DFT results

Q: What does PET-MAD-S 1.6 (machine-learned potential) give for orthorhombic C3 V4 (Cmmm, orthorhombic)?
A: The energy of formation is -0.7 eV/atom.